The (310) surface of Mg4MnO5 (space group I4/m) (against: CdTe) was studied in band alignment (HSE06, as a correction to r2SCAN+rVV10), where its HSE06 CBO vs. CdTe at the lowest-energy facet equals 4.19 eV, its HSE06 valence band offset (hole barrier) from CdTe at the most stable surface equals -1.66 eV and its lower of the HSE06 electron and hole injection barriers from CdTe equals -1.66 eV.